Computed values

Calculations on SrPdAg₄ in P6̄m2 with optB86b-vdW yield a density of electronic states g(E) within roughly 0.2 eV on either side of the Fermi level of 0.285 states/eV per atom.
Calculations on TiTa₂Sb in P4₂/mmc (cell parameters taken from TiV₂Sb) with BEEF-vdW yield a density of electronic states g(E) within roughly 0.2 eV on either side of the Fermi level of 0.973 states/eV per atom.
With r2SCAN+rVV10, we obtain for V2Pt in Fmmm a density of electronic states g(E) within roughly 0.2 eV on either side of the Fermi level of 1.108 states/eV per atom and an avg. Fermi velocity vF of 3.035 10⁵ m/s.
Calculations on Zr₂TaC₂N in I4/mmm with HISS yield a density of electronic states g(E) within roughly 0.2 eV on either side of the Fermi level of 0.198 states/eV per atom.